Calculated properties

1. chalcopyrite CuBS2, Li_B center, 1 of 10 replaced: r2SCAN lattice parameter a 4.999 Å, c lattice constant 9.249 Å, average nearest-neighbor distance at the 4-coordinate dopant site 2.230 Å, ΔV/V (per-atom volumes) 2.765 %
2. MgKCl3 [P4/mbm, No. 127], neutral v_Cl center (4-fold site), 40-atom simulation cell, with respect to the elemental phases: HSE06 (remark: doubtful: it includes the strain energy of another functional's geometry) E_f 4.5 eV